DFT results

At the r2SCAN level, Pb3CdTe3S (Pmmm) (remark: doubtful: the cell and its end members may not have kept one structure) shows an E_mix (ref. Pb3CdS4 and Pb3CdTe4, both Pmmm) of 21.23 meV atom⁻¹.

According to AM05, CdPb3S2Te2 (Pmmm, no. 47) (remark: doubtful: the cell and its end members may not have kept one structure) has an E_mix (ref. Pb3CdS4 and Pb3CdTe4, both Pmmm) of 114.2 meV atom⁻¹.